Relaxed structures from a DFT study of Se on Si's site next to Te on Si's site in Si (Fd-3m)

They can include metastable forms and reference structures, such as a clean host or a free molecule. Learned potentials proposed many of the starting structures, and made any amorphous part.

A periodic cell (SeSi214Te), relaxed in HSE06:
216
Lattice="16.3327 0 0 0 0 16.3327 0 -16.3327 0" pbc="T T T"
Si 0.679 -15.651 0.673
Si 6.13 -15.652 0.672
Si 11.568 -15.653 0.679
Si 3.403 -12.924 0.672
Si 8.849 -12.929 0.678
Si 14.289 -12.928 0.678
Si 0.675 -10.208 0.681
Si 6.126 -10.206 0.678
Si 11.569 -10.208 0.68
Si 3.402 -7.487 0.679
Si 8.847 -7.486 0.68
Si 14.287 -7.486 0.685
Si 0.678 -4.766 0.68
Si 6.127 -4.766 0.678
Si 11.569 -4.768 0.685
Si 3.404 -2.043 0.673
Si 8.847 -2.047 0.681
Si 14.289 -2.044 0.68
Si 4.773 -14.282 2.028
Si 10.213 -14.288 2.038
Si 15.653 -14.288 2.033
Si 2.047 -11.553 2.026
Si 7.489 -11.566 2.038
Si 12.931 -11.568 2.04
Si 4.767 -8.842 2.038
Si 10.21 -8.845 2.041
Si 15.651 -8.847 2.04
Si 2.038 -6.132 2.035
Si 7.487 -6.124 2.04
Si 12.93 -6.125 2.049
Si 4.766 -3.402 2.033
Si 10.208 -3.403 2.04
Si 15.647 -3.408 2.038
Si 2.043 -0.679 2.028
Si 7.502 -0.675 2.026
Si 12.923 -0.684 2.035
Si 8.855 -15.652 3.397
Si 3.408 -15.647 3.378
Si 14.281 -15.646 3.388
Si 0.675 -12.898 3.371
Si 6.128 -12.927 3.399
Si 11.571 -12.928 3.401
Si 3.403 -10.2 3.397
Si 8.849 -10.206 3.402
Si 14.289 -10.205 3.4
Si 0.677 -7.489 3.401
Si 6.127 -7.484 3.4
Si 11.569 -7.486 3.407
Si 3.408 -4.774 3.388
Si 8.85 -4.766 3.4
Si 14.293 -4.762 3.412
Si 0.682 -2.04 3.388
Si 6.156 -2.047 3.371
Si 11.566 -2.044 3.401
Si 2.071 -14.23 4.702
Si 2.035 -3.418 4.737
Si 4.825 -0.651 4.702
Si 15.637 -0.687 4.737
Si 7.5 -14.282 4.755
Si 12.93 -14.291 4.764
Si 4.773 -11.555 4.755
Si 10.213 -11.566 4.76
Si 15.653 -11.561 4.761
Si 2.043 -8.846 4.76
Si 7.489 -8.842 4.76
Si 12.932 -8.847 4.765
Si 4.763 -6.125 4.764
Si 10.208 -6.123 4.765
Si 15.652 -6.126 4.77
Si 7.494 -3.402 4.761
Si 12.929 -3.402 4.77
Si 10.209 -0.679 4.76
Si 0.591 -15.5 5.972
Si 3.554 -2.131 5.973
Si 6.15 -15.647 6.119
Si 11.563 -15.649 6.122
Si 3.408 -12.905 6.119
Si 8.855 -12.924 6.124
Si 14.281 -12.916 6.119
Si 0.679 -10.201 6.123
Si 6.13 -10.2 6.124
Si 11.568 -10.206 6.126
Si 3.405 -7.492 6.122
Si 8.849 -7.487 6.126
Si 14.287 -7.487 6.13
Si 0.697 -4.774 6.123
Si 6.139 -4.774 6.119
Si 11.567 -4.768 6.13
Si 8.854 -2.043 6.123
Si 14.281 -2.025 6.123
Si 15.496 -3.558 7.387
Si 10.209 -14.288 7.485
Si 15.637 -14.265 7.492
Si 4.825 -14.23 7.456
Si 2.043 -11.556 7.485
Si 7.502 -11.553 7.481
Si 12.923 -11.563 7.49
Si 10.194 -8.861 7.485
Si 4.767 -8.846 7.485
Si 15.65 -8.848 7.487
Si 12.882 -6.173 7.488
Si 2.045 -6.138 7.482
Si 7.492 -6.132 7.49
Si 4.79 -3.417 7.492
Si 10.207 -3.405 7.487
Si 7.499 -0.679 7.485
Si 12.917 -0.677 7.482
Te 2.076 -0.645 7.451
Si 8.854 -15.651 8.848
Si 14.281 -15.65 8.829
Si 0.682 -12.915 8.846
Si 11.566 -12.929 8.85
Si 3.404 -10.201 8.848
Si 14.289 -10.208 8.849
Si 6.126 -7.489 8.85
Si 3.405 -4.774 8.829
Si 8.847 -4.766 8.849
Si 14.221 -4.834 8.85
Si 6.14 -2.04 8.846
Si 3.554 -15.5 8.936
Si 6.156 -12.898 8.852
Si 8.847 -10.208 8.852
Si 0.676 -7.488 8.851
Si 11.538 -7.517 8.856
Si 11.566 -2.046 8.851
Se 0.199 -2.524 9.329
Si 2.035 -14.265 10.223
Si 7.494 -14.288 10.207
Si 12.929 -14.298 10.208
Si 4.766 -11.561 10.207
Si 10.208 -11.568 10.209
Si 15.647 -11.566 10.213
Si 12.926 -8.854 10.213
Si 2.04 -8.848 10.21
Si 7.487 -8.847 10.209
Si 4.757 -6.126 10.208
Si 10.201 -6.129 10.213
Si 15.647 -6.127 10.213
Si 7.489 -3.408 10.213
Si 12.927 -3.408 10.213
Si 4.79 -0.687 10.223
Si 10.207 -0.682 10.21
Si 2.142 -3.559 10.364
Si 15.496 -0.58 10.364
Si 11.567 -15.658 11.573
Si 0.697 -15.65 11.579
Si 6.139 -15.646 11.579
Si 3.408 -12.915 11.579
Si 8.85 -12.928 11.571
Si 14.293 -12.94 11.567
Si 0.678 -10.208 11.571
Si 6.127 -10.205 11.571
Si 11.569 -10.213 11.573
Si 3.397 -7.487 11.573
Si 8.842 -7.486 11.573
Si 14.289 -7.491 11.571
Si 0.678 -4.834 11.639
Si 6.115 -4.762 11.567
Si 11.564 -4.766 11.571
Si 3.405 -2.024 11.579
Si 8.847 -2.044 11.571
Si 14.221 -2.044 11.639
Si 4.763 -14.291 12.93
Si 10.208 -14.292 12.928
Si 15.652 -14.297 12.931
Si 2.038 -11.563 12.937
Si 7.487 -11.568 12.929
Si 12.93 -11.576 12.93
Si 15.647 -8.854 12.934
Si 4.763 -8.847 12.928
Si 10.207 -8.847 12.931
Si 7.478 -6.124 12.93
Si 12.931 -6.124 12.929
Si 4.757 -3.402 12.931
Si 10.201 -3.407 12.934
Si 15.647 -3.408 12.932
Si 2.045 -0.677 12.943
Si 7.492 -0.684 12.937
Si 2.039 -6.173 12.978
Si 12.882 -0.683 12.978
Si 8.849 -15.653 14.292
Si 14.287 -15.658 14.293
Si 3.405 -15.649 14.297
Si 0.677 -12.928 14.295
Si 6.127 -12.928 14.289
Si 11.569 -12.934 14.291
Si 3.402 -10.206 14.292
Si 8.847 -10.208 14.291
Si 14.287 -10.213 14.291
Si 0.672 -7.517 14.322
Si 6.121 -7.486 14.291
Si 11.569 -7.486 14.291
Si 3.397 -4.768 14.293
Si 8.842 -4.768 14.291
Si 14.289 -4.766 14.296
Si 11.538 -2.05 14.322
Si 0.676 -2.046 14.294
Si 6.126 -2.045 14.295
Si 7.489 -14.288 15.647
Si 4.767 -11.566 15.647
Si 2.043 -14.288 15.651
Si 12.932 -14.292 15.652
Si 10.21 -11.569 15.65
Si 15.651 -11.567 15.653
Si 2.042 -8.861 15.666
Si 7.486 -8.845 15.65
Si 12.929 -8.847 15.652
Si 4.763 -6.123 15.652
Si 10.207 -6.125 15.652
Si 15.647 -6.129 15.659
Si 2.04 -3.405 15.653
Si 7.487 -3.403 15.653
Si 12.926 -3.407 15.659
Si 4.767 -0.679 15.651
Si 10.194 -0.68 15.666
Si 15.65 -0.682 15.653

A periodic cell (SeSi214Te, charge +1, net moment 1 μB), relaxed in HSE06:
216
Lattice="16.3327 0 0 0 0 16.3327 0 -16.3327 0" pbc="T T T"
Si 6.132 -15.649 0.682
Si 11.559 -15.65 0.659
Si 3.435 -12.898 0.685
Si 8.846 -12.93 0.683
Si 14.295 -12.911 0.677
Si 0.684 -10.2 0.682
Si 6.124 -10.208 0.685
Si 11.566 -10.208 0.682
Si 3.403 -7.487 0.683
Si 8.814 -7.518 0.69
Si 14.285 -7.493 0.686
Si 0.683 -4.774 0.659
Si 6.125 -4.766 0.682
Si 11.493 -4.84 0.688
Si 3.422 -2.038 0.677
Si 8.839 -2.047 0.686
Si 0.83 -15.502 0.756
Se 13.777 -2.556 1.195
Si 4.772 -14.287 2.04
Si 10.208 -14.296 2.045
Si 2.046 -11.56 2.04
Si 7.486 -11.569 2.043
Si 12.926 -11.565 2.046
Si 10.202 -8.855 2.046
Si 4.764 -8.847 2.043
Si 15.652 -8.849 2.045
Si 2.037 -6.125 2.045
Si 7.478 -6.13 2.046
Si 12.924 -6.135 2.047
Si 4.767 -3.407 2.046
Si 10.198 -3.408 2.047
Si 7.484 -0.681 2.045
Si 15.647 -14.263 2.052
Si 2.07 -0.686 2.052
Si 15.741 -3.556 2.195
Si 12.777 -0.592 2.195
Si 8.844 -15.657 3.408
Si 3.417 -15.643 3.412
Si 14.313 -15.65 3.413
Si 0.69 -12.915 3.412
Si 6.127 -12.927 3.405
Si 11.57 -12.935 3.401
Si 3.406 -10.205 3.405
Si 8.846 -10.213 3.407
Si 14.29 -10.208 3.405
Si 0.676 -7.489 3.408
Si 6.119 -7.487 3.407
Si 11.564 -7.494 3.407
Si 3.397 -4.763 3.401
Si 8.838 -4.768 3.407
Si 0.683 -2.02 3.413
Si 6.125 -2.043 3.405
Si 14.284 -4.84 3.479
Si 11.493 -2.049 3.479
Si 2.043 -14.289 4.765
Si 7.485 -14.29 4.762
Si 12.927 -14.296 4.764
Si 4.766 -11.567 4.763
Si 10.206 -11.575 4.765
Si 15.649 -11.564 4.769
Si 12.925 -8.855 4.769
Si 2.042 -8.848 4.762
Si 7.485 -8.847 4.765
Si 15.652 -6.177 4.816
Si 4.757 -6.126 4.765
Si 10.207 -6.126 4.765
Si 2.037 -3.406 4.764
Si 7.478 -3.408 4.769
Si 12.924 -3.408 4.774
Si 4.768 -0.684 4.769
Si 10.156 -0.681 4.816
Si 15.652 -0.68 4.782
Si 6.127 -15.652 6.125
Si 11.564 -15.657 6.128
Si 0.685 -15.648 6.13
Si 3.406 -12.926 6.123
Si 8.846 -12.933 6.125
Si 14.289 -12.93 6.126
Si 0.681 -10.206 6.125
Si 6.125 -10.207 6.125
Si 11.564 -10.213 6.126
Si 3.399 -7.487 6.125
Si 8.846 -7.487 6.126
Si 0.676 -4.769 6.128
Si 6.119 -4.769 6.126
Si 11.564 -4.768 6.133
Si 3.403 -2.044 6.126
Si 14.285 -2.047 6.132
Si 14.281 -7.518 6.157
Si 8.814 -2.052 6.157
Si 4.768 -14.287 7.48
Si 10.209 -14.29 7.486
Si 15.653 -14.287 7.484
Si 2.046 -11.564 7.48
Si 7.488 -11.568 7.484
Si 12.929 -11.569 7.485
Si 15.653 -8.861 7.5
Si 4.765 -8.845 7.484
Si 10.207 -8.847 7.486
Si 2.042 -6.124 7.486
Si 7.485 -6.126 7.486
Si 12.925 -6.13 7.494
Si 4.764 -3.404 7.485
Si 10.202 -3.408 7.494
Si 15.652 -3.406 7.487
Si 2.046 -0.679 7.484
Si 7.472 -0.679 7.5
Si 12.927 -0.681 7.487
Si 3.41 -15.65 8.837
Si 8.846 -15.652 8.845
Si 14.29 -15.649 8.839
Si 0.683 -12.923 8.837
Si 6.128 -12.928 8.844
Si 11.566 -12.927 8.844
Si 3.405 -10.205 8.844
Si 8.847 -10.207 8.846
Si 14.287 -10.208 8.847
Si 0.681 -7.486 8.845
Si 6.125 -7.486 8.846
Si 3.406 -4.766 8.844
Si 14.29 -4.766 8.847
Si 0.684 -2.043 8.839
Si 6.124 -2.046 8.847
Si 11.566 -2.043 8.847
Si 11.564 -7.487 8.852
Si 8.846 -4.769 8.852
Si 2.054 -14.279 10.19
Si 7.491 -14.287 10.203
Si 12.931 -14.287 10.199
Si 4.769 -11.564 10.203
Si 10.209 -11.567 10.206
Si 15.659 -11.553 10.192
Si 2.046 -8.841 10.203
Si 7.488 -8.845 10.207
Si 12.929 -8.847 10.208
Si 4.766 -6.124 10.206
Si 10.206 -6.126 10.214
Si 15.649 -6.13 10.203
Si 2.046 -3.401 10.199
Si 7.486 -3.404 10.208
Si 12.926 -3.407 10.204
Si 4.779 -0.674 10.192
Si 10.202 -0.684 10.203
Si 15.656 -0.677 10.192
Si 0.689 -15.644 11.538
Si 14.286 -12.898 11.537
Si 3.435 -2.046 11.537
Si 14.295 -2.038 11.55
Si 6.134 -15.65 11.561
Si 11.559 -15.643 11.554
Si 3.409 -12.924 11.563
Si 8.849 -12.926 11.565
Si 0.683 -10.199 11.561
Si 6.128 -10.205 11.567
Si 11.566 -10.205 11.566
Si 3.406 -7.484 11.565
Si 8.846 -7.487 11.572
Si 14.289 -7.487 11.569
Si 0.69 -4.774 11.554
Si 6.127 -4.766 11.566
Si 11.57 -4.763 11.574
Si 8.846 -2.044 11.569
Si 4.781 -14.279 12.918
Si 10.206 -14.289 12.928
Si 15.689 -14.227 12.866
Si 2.054 -11.552 12.918
Si 7.491 -11.564 12.926
Si 12.931 -11.56 12.926
Si 4.768 -8.841 12.926
Si 10.209 -8.848 12.929
Si 15.653 -8.845 12.926
Si 2.043 -6.127 12.928
Si 7.485 -6.124 12.929
Si 12.927 -6.125 12.934
Si 4.772 -3.401 12.926
Si 10.208 -3.406 12.934
Si 15.647 -3.413 12.902
Si 7.488 -0.679 12.926
Si 12.92 -0.686 12.902
Si 2.105 -0.644 12.866
Si 14.216 -15.502 14.141
Si 0.83 -2.117 14.141
Si 3.434 -15.644 14.283
Si 8.842 -15.648 14.287
Si 0.689 -12.899 14.283
Si 6.134 -12.923 14.289
Si 11.559 -12.915 14.282
Si 3.41 -10.199 14.289
Si 8.846 -10.206 14.291
Si 14.29 -10.2 14.288
Si 0.685 -7.491 14.287
Si 6.127 -7.486 14.291
Si 11.564 -7.489 14.296
Si 3.417 -4.773 14.282
Si 8.844 -4.769 14.296
Si 14.313 -4.774 14.289
Si 6.132 -2.043 14.288
Si 11.559 -2.02 14.289
Si 2.105 -14.227 15.615
Si 4.779 -11.553 15.645
Si 15.656 -11.553 15.649
Si 12.777 -3.556 15.563
Si 4.78 -0.677 15.649
Te 15.668 -0.664 15.636
Si 7.488 -14.287 15.651
Si 12.92 -14.263 15.658
Si 10.202 -11.564 15.656
Si 7.472 -8.861 15.651
Si 2.046 -8.845 15.651
Si 12.927 -8.849 15.653
Si 10.156 -6.177 15.652
Si 4.768 -6.13 15.656
Si 15.652 -6.143 15.652
Si 2.07 -3.413 15.658
Si 7.484 -3.406 15.653
Si 10.19 -0.68 15.652

A periodic cell (SeSi214Te, charge +2), relaxed in HSE06:
216
Lattice="16.3327 0 0 0 0 16.3327 0 -16.3327 0" pbc="T T T"
Si 11.562 -15.651 0.648
Si 0.681 -4.77 0.648
Si 6.132 -15.647 0.681
Si 0.83 -15.503 0.746
Si 3.434 -12.899 0.684
Si 8.851 -12.934 0.681
Si 14.297 -12.907 0.675
Si 0.686 -10.201 0.681
Si 6.124 -10.209 0.684
Si 11.565 -10.208 0.682
Si 3.398 -7.482 0.681
Si 8.813 -7.519 0.693
Si 14.283 -7.501 0.688
Si 6.124 -4.767 0.682
Si 11.485 -4.848 0.694
Si 3.426 -2.036 0.675
Si 8.832 -2.049 0.688
Se 13.723 -2.61 1.249
Si 4.773 -14.285 2.039
Si 15.65 -14.258 2.046
Si 2.048 -11.56 2.039
Si 7.488 -11.572 2.043
Si 12.927 -11.564 2.045
Si 10.201 -8.857 2.047
Si 15.653 -8.851 2.046
Si 4.761 -8.844 2.043
Si 7.476 -6.132 2.047
Si 12.923 -6.146 2.048
Si 4.769 -3.406 2.045
Si 10.187 -3.409 2.048
Si 2.074 -0.682 2.046
Si 7.481 -0.68 2.046
Si 10.211 -14.297 2.051
Si 2.036 -6.122 2.051
Si 15.719 -3.545 2.184
Si 12.788 -0.613 2.184
Si 8.84 -15.656 3.409
Si 14.324 -15.652 3.409
Si 3.418 -15.64 3.412
Si 0.693 -12.914 3.412
Si 6.127 -12.927 3.405
Si 11.57 -12.93 3.402
Si 3.406 -10.206 3.405
Si 8.844 -10.214 3.408
Si 14.29 -10.208 3.406
Si 0.677 -7.493 3.409
Si 6.119 -7.488 3.408
Si 11.56 -7.499 3.411
Si 3.403 -4.763 3.402
Si 8.834 -4.772 3.411
Si 0.681 -2.009 3.409
Si 6.124 -2.043 3.406
Si 14.277 -4.848 3.487
Si 11.485 -2.055 3.487
Si 2.045 -14.287 4.766
Si 7.483 -14.288 4.764
Si 12.921 -14.297 4.76
Si 4.767 -11.566 4.762
Si 10.204 -11.575 4.767
Si 15.65 -11.566 4.768
Si 12.925 -8.857 4.77
Si 2.045 -8.849 4.764
Si 7.484 -8.848 4.765
Si 15.657 -6.183 4.821
Si 4.758 -6.129 4.767
Si 10.204 -6.129 4.767
Si 2.036 -3.412 4.76
Si 7.476 -3.408 4.77
Si 12.923 -3.409 4.785
Si 4.767 -0.683 4.768
Si 10.15 -0.676 4.821
Si 15.649 -0.684 4.79
Si 6.126 -15.652 6.125
Si 11.562 -15.656 6.131
Si 0.687 -15.645 6.129
Si 3.408 -12.925 6.123
Si 8.845 -12.933 6.127
Si 14.291 -12.934 6.121
Si 0.681 -10.206 6.125
Si 6.125 -10.207 6.126
Si 11.563 -10.214 6.127
Si 3.4 -7.488 6.127
Si 8.844 -7.489 6.127
Si 0.677 -4.77 6.131
Si 6.119 -4.769 6.127
Si 11.56 -4.772 6.138
Si 3.398 -2.042 6.121
Si 14.283 -2.05 6.14
Si 14.278 -7.519 6.158
Si 8.813 -2.054 6.158
Si 4.769 -14.286 7.48
Si 10.208 -14.288 7.488
Si 15.653 -14.287 7.483
Si 2.047 -11.563 7.48
Si 7.487 -11.567 7.485
Si 12.928 -11.572 7.483
Si 15.654 -8.861 7.5
Si 4.765 -8.846 7.485
Si 10.206 -8.848 7.487
Si 2.045 -6.125 7.488
Si 7.484 -6.127 7.487
Si 12.925 -6.132 7.496
Si 4.761 -3.405 7.483
Si 10.201 -3.408 7.496
Si 15.653 -3.407 7.49
Si 2.045 -0.679 7.483
Si 7.472 -0.679 7.5
Si 12.925 -0.68 7.49
Si 8.847 -15.652 8.845
Si 3.411 -15.649 8.836
Si 14.29 -15.647 8.84
Si 0.684 -12.921 8.836
Si 6.128 -12.927 8.844
Si 11.566 -12.927 8.845
Si 3.405 -10.205 8.844
Si 8.846 -10.207 8.846
Si 14.287 -10.209 8.847
Si 0.681 -7.486 8.845
Si 6.125 -7.487 8.846
Si 3.406 -4.766 8.845
Si 14.29 -4.767 8.847
Si 0.686 -2.043 8.84
Si 6.124 -2.046 8.847
Si 11.565 -2.043 8.847
Si 11.563 -7.488 8.853
Si 8.844 -4.769 8.853
Si 2.056 -14.276 10.187
Si 7.492 -14.286 10.202
Si 12.933 -14.285 10.199
Si 4.77 -11.563 10.202
Si 10.209 -11.566 10.205
Si 15.66 -11.554 10.192
Si 2.047 -8.841 10.202
Si 7.487 -8.846 10.206
Si 12.928 -8.845 10.21
Si 4.767 -6.124 10.205
Si 10.204 -6.129 10.214
Si 15.65 -6.129 10.205
Si 2.048 -3.4 10.199
Si 7.488 -3.405 10.21
Si 12.927 -3.406 10.203
Si 4.779 -0.673 10.192
Si 10.204 -0.683 10.205
Si 15.658 -0.675 10.19
Si 0.692 -15.641 11.533
Si 14.287 -12.899 11.538
Si 3.434 -2.046 11.538
Si 14.297 -2.036 11.546
Si 6.136 -15.649 11.56
Si 11.559 -15.64 11.553
Si 3.41 -12.922 11.561
Si 8.848 -12.925 11.564
Si 0.684 -10.197 11.56
Si 6.128 -10.205 11.566
Si 11.566 -10.206 11.565
Si 3.408 -7.484 11.564
Si 8.845 -7.488 11.572
Si 14.291 -7.482 11.573
Si 0.693 -4.773 11.553
Si 6.127 -4.766 11.565
Si 11.57 -4.763 11.569
Si 8.851 -2.042 11.573
Si 4.784 -14.276 12.915
Si 10.206 -14.287 12.926
Si 15.696 -14.226 12.865
Si 7.492 -11.563 12.925
Si 12.933 -11.56 12.924
Si 2.056 -11.549 12.915
Si 4.769 -8.841 12.925
Si 10.208 -8.849 12.927
Si 15.653 -8.845 12.926
Si 2.045 -6.127 12.926
Si 7.483 -6.125 12.927
Si 12.921 -6.122 12.936
Si 4.773 -3.4 12.924
Si 10.211 -3.412 12.936
Si 15.65 -3.407 12.897
Si 7.488 -0.679 12.926
Si 12.926 -0.682 12.897
Si 2.107 -0.637 12.865
Si 14.226 -15.503 14.142
Si 0.83 -2.107 14.142
Si 3.439 -15.641 14.28
Si 8.843 -15.645 14.284
Si 0.692 -12.894 14.28
Si 6.136 -12.921 14.288
Si 11.559 -12.914 14.279
Si 3.411 -10.197 14.288
Si 8.847 -10.206 14.291
Si 14.29 -10.201 14.286
Si 0.687 -7.49 14.284
Si 6.126 -7.486 14.291
Si 11.562 -7.493 14.294
Si 3.418 -4.773 14.279
Si 8.84 -4.77 14.294
Si 14.324 -4.771 14.29
Si 6.132 -2.043 14.286
Si 11.562 -2.009 14.29
Si 2.107 -14.226 15.608
Si 4.779 -11.554 15.644
Si 15.658 -11.551 15.646
Si 10.15 -6.183 15.647
Si 12.788 -3.545 15.585
Si 4.782 -0.675 15.646
Si 7.488 -14.287 15.651
Si 12.926 -14.258 15.654
Si 10.204 -11.566 15.655
Si 7.472 -8.861 15.65
Si 12.925 -8.851 15.651
Si 2.045 -8.845 15.651
Si 15.649 -6.152 15.656
Si 4.767 -6.129 15.655
Si 2.074 -3.407 15.654
Si 7.481 -3.407 15.651
Si 10.181 -0.684 15.656
Te 15.652 -0.68 15.652

A periodic cell (SeSi214Te, charge +1, net moment 1 μB), relaxed in HSE06:
216
Lattice="16.3327 0 0 0 0 16.3327 0 -16.3327 0" pbc="T T T"
Si 11.559 -15.65 0.659
Si 6.132 -15.649 0.682
Si 3.434 -12.898 0.685
Si 8.846 -12.93 0.682
Si 14.295 -12.911 0.676
Si 0.684 -10.201 0.682
Si 6.124 -10.208 0.685
Si 11.566 -10.208 0.682
Si 3.403 -7.487 0.682
Si 8.814 -7.519 0.69
Si 14.285 -7.494 0.686
Si 0.683 -4.774 0.659
Si 6.125 -4.767 0.682
Si 11.493 -4.84 0.687
Si 3.422 -2.038 0.676
Si 8.839 -2.048 0.686
Si 0.83 -15.502 0.755
Se 13.777 -2.556 1.195
Si 4.772 -14.287 2.04
Si 10.208 -14.296 2.045
Si 2.046 -11.56 2.04
Si 7.486 -11.569 2.043
Si 12.926 -11.566 2.045
Si 10.202 -8.855 2.046
Si 4.764 -8.847 2.043
Si 15.652 -8.849 2.045
Si 2.037 -6.125 2.045
Si 7.478 -6.13 2.046
Si 12.924 -6.135 2.047
Si 4.767 -3.407 2.046
Si 10.198 -3.409 2.047
Si 7.484 -0.681 2.045
Si 15.646 -14.263 2.052
Si 2.07 -0.686 2.052
Si 15.741 -3.556 2.195
Si 12.777 -0.592 2.195
Si 8.844 -15.657 3.408
Si 14.313 -15.65 3.412
Si 3.417 -15.643 3.412
Si 0.689 -12.916 3.412
Si 6.127 -12.927 3.405
Si 11.57 -12.935 3.401
Si 3.406 -10.205 3.405
Si 8.846 -10.213 3.407
Si 14.29 -10.208 3.405
Si 0.676 -7.489 3.408
Si 6.119 -7.487 3.407
Si 11.564 -7.494 3.407
Si 3.397 -4.763 3.401
Si 8.839 -4.769 3.407
Si 0.683 -2.02 3.412
Si 6.125 -2.043 3.405
Si 14.284 -4.84 3.479
Si 11.493 -2.049 3.478
Si 2.043 -14.29 4.765
Si 7.485 -14.29 4.762
Si 12.927 -14.296 4.764
Si 4.766 -11.567 4.762
Si 10.206 -11.576 4.765
Si 15.649 -11.565 4.769
Si 12.925 -8.855 4.769
Si 2.042 -8.848 4.762
Si 7.485 -8.848 4.765
Si 15.652 -6.177 4.816
Si 4.757 -6.126 4.765
Si 10.207 -6.126 4.765
Si 2.037 -3.406 4.764
Si 7.478 -3.408 4.769
Si 12.924 -3.409 4.774
Si 4.768 -0.684 4.769
Si 10.156 -0.681 4.816
Si 15.652 -0.68 4.781
Si 6.127 -15.652 6.125
Si 11.564 -15.657 6.128
Si 0.685 -15.648 6.129
Si 3.406 -12.927 6.123
Si 8.846 -12.934 6.125
Si 14.289 -12.93 6.126
Si 0.681 -10.206 6.125
Si 6.125 -10.207 6.125
Si 11.564 -10.213 6.126
Si 3.399 -7.487 6.125
Si 8.846 -7.487 6.125
Si 0.676 -4.769 6.128
Si 6.119 -4.769 6.126
Si 11.564 -4.769 6.133
Si 3.403 -2.044 6.126
Si 14.285 -2.048 6.132
Si 14.281 -7.519 6.157
Si 8.814 -2.052 6.157
Si 4.768 -14.287 7.48
Si 10.209 -14.29 7.486
Si 15.653 -14.287 7.484
Si 2.046 -11.565 7.48
Si 7.488 -11.568 7.484
Si 12.929 -11.569 7.485
Si 15.653 -8.861 7.5
Si 4.765 -8.845 7.484
Si 10.207 -8.848 7.486
Si 2.043 -6.124 7.486
Si 7.485 -6.126 7.486
Si 12.925 -6.13 7.493
Si 4.764 -3.404 7.485
Si 10.202 -3.408 7.493
Si 15.652 -3.406 7.487
Si 2.046 -0.68 7.484
Si 7.472 -0.679 7.5
Si 12.927 -0.681 7.487
Si 3.41 -15.65 8.837
Si 8.846 -15.652 8.845
Si 14.29 -15.649 8.839
Si 0.683 -12.923 8.837
Si 6.128 -12.928 8.844
Si 11.566 -12.927 8.844
Si 3.405 -10.205 8.844
Si 8.847 -10.207 8.846
Si 14.287 -10.209 8.847
Si 0.681 -7.486 8.845
Si 6.125 -7.486 8.846
Si 3.406 -4.767 8.844
Si 14.29 -4.767 8.846
Si 0.684 -2.043 8.839
Si 6.124 -2.046 8.847
Si 11.566 -2.043 8.846
Si 11.564 -7.487 8.852
Si 8.846 -4.769 8.852
Si 2.054 -14.279 10.19
Si 7.491 -14.287 10.203
Si 12.931 -14.287 10.199
Si 4.769 -11.564 10.203
Si 10.209 -11.567 10.205
Si 15.659 -11.554 10.192
Si 2.046 -8.842 10.203
Si 7.488 -8.845 10.207
Si 12.929 -8.847 10.207
Si 4.766 -6.124 10.206
Si 10.206 -6.126 10.214
Si 15.649 -6.131 10.203
Si 2.046 -3.401 10.199
Si 7.486 -3.404 10.207
Si 12.926 -3.407 10.204
Si 4.779 -0.674 10.192
Si 10.202 -0.684 10.203
Si 15.656 -0.677 10.192
Si 0.689 -15.644 11.538
Si 14.286 -12.898 11.537
Si 3.434 -2.047 11.537
Si 14.295 -2.038 11.55
Si 6.134 -15.65 11.561
Si 11.559 -15.643 11.554
Si 3.409 -12.924 11.563
Si 8.849 -12.927 11.565
Si 0.683 -10.199 11.561
Si 6.128 -10.205 11.567
Si 11.566 -10.205 11.566
Si 3.406 -7.484 11.565
Si 8.846 -7.487 11.572
Si 14.289 -7.487 11.569
Si 0.689 -4.774 11.554
Si 6.127 -4.767 11.566
Si 11.57 -4.763 11.574
Si 8.846 -2.044 11.569
Si 4.781 -14.279 12.918
Si 10.206 -14.29 12.928
Si 15.689 -14.228 12.866
Si 2.054 -11.552 12.918
Si 7.491 -11.565 12.926
Si 12.931 -11.56 12.925
Si 4.768 -8.842 12.926
Si 10.209 -8.848 12.929
Si 15.653 -8.845 12.926
Si 2.043 -6.127 12.928
Si 7.485 -6.124 12.929
Si 12.927 -6.125 12.934
Si 4.772 -3.401 12.925
Si 10.208 -3.406 12.934
Si 15.646 -3.413 12.901
Si 7.488 -0.68 12.926
Si 12.92 -0.686 12.901
Si 2.105 -0.644 12.866
Si 14.216 -15.502 14.141
Si 0.83 -2.117 14.141
Si 3.434 -15.644 14.282
Si 8.842 -15.648 14.287
Si 0.689 -12.899 14.282
Si 6.134 -12.923 14.289
Si 11.559 -12.916 14.282
Si 3.41 -10.199 14.289
Si 8.846 -10.206 14.291
Si 14.29 -10.201 14.287
Si 0.685 -7.491 14.287
Si 6.127 -7.486 14.291
Si 11.564 -7.489 14.295
Si 3.417 -4.774 14.282
Si 8.844 -4.769 14.295
Si 14.313 -4.774 14.289
Si 6.132 -2.043 14.287
Si 11.559 -2.02 14.289
Si 2.105 -14.228 15.615
Si 4.779 -11.554 15.645
Si 15.656 -11.553 15.649
Si 12.777 -3.556 15.563
Si 4.78 -0.677 15.649
Te 15.668 -0.665 15.636
Si 7.488 -14.287 15.651
Si 12.92 -14.263 15.657
Si 10.202 -11.565 15.655
Si 7.472 -8.861 15.651
Si 2.046 -8.845 15.651
Si 12.927 -8.849 15.652
Si 10.156 -6.177 15.652
Si 4.768 -6.131 15.655
Si 15.652 -6.143 15.652
Si 2.07 -3.413 15.658
Si 7.484 -3.406 15.652
Si 10.19 -0.68 15.652
